Calculated properties

When a (001)-oriented film of CsLiPbSe2 (around 10 Å in thickness, indices relative to the ordered structure's axes, outermost Cs exchanged for K) is calculated with DFT (LDA), the E_vac − E_VBM is 4.28 eV. We ran DFT (LDA) on the ordered Mg0.2Cd0.8Se(100) surface (I-4, no. 82) (slab thickness = 4.8 Å) and found that its E_vac − E_VBM is 5.95 eV. We ran TM on the LuYO4(010) surface (Cm, no. 8) (slab thickness = 5.4 Å) and found that its E_vac − E_VBM is 3.76 eV. When the Ag2GeS3(010) surface (Cc, no. 9) (slab thickness = 18.1 Å) is calculated with HSEsol, the E_vac − E_VBM is 6.46 eV. We ran DFT-r2SCAN on the PbTi2O5(100) surface (Pmmn, no. 59) (slab thickness = 7.4 Å) and found that its E_vac − E_VBM is 6.04 eV. We ran DFT-HSE06 on the (10-10) surface of KFeMo2O8 (P-3m1) (14.8 Å film) and found that its E_vac − E_VBM is 6.45 eV. We ran DFT-r2SCAN on the (100) surface of CaTi2WO8 (C2/m) (10.5 Å film) and found that its E_vac − E_VBM is 7.00 eV. We ran DFT-HSE06 on the AlSiCN(11-20) surface (P3m1, no. 156) (slab thickness = 6.2 Å) and found that its E_vac − E_VBM is 5.72 eV. When the CuPbAsO4(010) surface (P-1, no. 2) (slab thickness = 11.4 Å) is calculated with HLE16, the E_vac − E_VBM is 6.95 eV. We ran DFT-r2SCAN on the T-yttrium niobate(001) surface (slab thickness = 8.2 Å) and found that its E_vac − E_VBM is 7.56 eV. When the Y2NiAs2(11-20) surface (P63/mmc, no. 194) (slab thickness = 4.0 Å) is calculated with DFT-PBEsol, the E_vac − E_VBM is 4.07 eV. When a sheet of WO2Cl2 is calculated with HISS, the E_vac − E_VBM is 9.59 eV. We ran r2SCAN-L on the Na3BrI2(110) surface (I4/mmm, no. 139) (slab thickness = 9.4 Å) and found that its E_vac − E_VBM is 6.12 eV. When the ordered Mg0.5Zn0.5Se(100) surface (Pmn21, no. 31) (slab thickness = 8.2 Å) is calculated with vdW-DF-cx, the E_vac − E_VBM is 6.01 eV. When a two-dimensional structure of CuTeSeCl (P21/c, no. 14) (2-layer stack) is calculated with DFT (LDA), the E_vac − E_VBM is 5.33 eV. We ran DFT-HSE06 on the Cs2MgCl4(100) surface (I4/mmm, no. 139) (slab thickness = 10.1 Å) and found that its E_vac − E_VBM is 6.52 eV. When the Sc2BiSe(11-20) surface (R3m, no. 160) (slab thickness = 7.8 Å) is calculated with DFT-HSE06, the E_vac − E_VBM is 3.93 eV. We ran MS0 on the Rb2NaIrBr6(11-20) surface (P-3m1, no. 164) (slab thickness = 11.0 Å) and found that its E_vac − E_VBM is 5.35 eV. When the CdGaSbTe(11-20) surface (R3m, no. 160) (slab thickness = 4.4 Å) is calculated with DFT-r2SCAN, the E_vac − E_VBM is 5.40 eV. When the ordered Mg0.4Cd0.6Se0.6Te0.4(11-20) surface (R3m, no. 160) (slab thickness = 8.8 Å) is calculated with DFT (LDA), the E_vac − E_VBM is 5.81 eV. We ran r2SCAN-L on the (001) surface of KZrF5 (Immm) (9.1 Å film) and found that its E_vac − E_VBM is 9.40 eV. When the K2LiInAs2(010) surface (Cmce, no. 64) (slab thickness = 7.8 Å) is calculated with DFT-r2SCAN, the E_vac − E_VBM is 1.99 eV. When the (010) surface of ScInN2 (Pmma) (8.1 Å film) is calculated with SCAN+rVV10, the E_vac − E_VBM is 3.88 eV. We ran DFT-HSE06 on the MgZn5Se4Te2(10-10) surface (P31m, no. 157) (slab thickness = 18.5 Å) and found that its E_vac − E_VBM is 6.09 eV. When the RbLi2AcBi2(11-20) surface (P-3m1, no. 164) (slab thickness = 9.8 Å) is calculated with BEEF-vdW, the E_vac − E_VBM is 3.54 eV. We ran rev-vdW-DF2 on a two-dimensional structure of HfSnPtSe6 and found that its E_vac − E_VBM is 5.94 eV. When a two-dimensional structure of V2Pt3S3Se7 is calculated with DFT-HSE06 (remark: doubtful), the E_vac − E_VBM is 5.83 eV. When the RbBeF3(001) surface (P212121, no. 19) (slab thickness = 18.8 Å) is calculated with DFT-r2SCAN, the E_vac − E_VBM is 7.79 eV. We ran DFT-PBEsol on the BeCd3S2Te2(11-20) surface (R3m, no. 160) (slab thickness = 4.2 Å) and found that its E_vac − E_VBM is 5.81 eV. We ran DFT-HSE06 on the (010) surface of CaBiS2Br (C2/m) (6.0 Å film) and found that its E_vac − E_VBM is 6.06 eV. We ran SG4 on the (001) facet of InI2 (indium diiodide) (Pnna, no. 52) (slab thickness = 11.0 Å) and found that its E_vac − E_VBM is 6.04 eV. When the ordered FrBr0.8I0.2(100) surface (Immm, no. 71) (slab thickness = 10.5 Å) is calculated with HSEsol, the E_vac − E_VBM is 5.73 eV.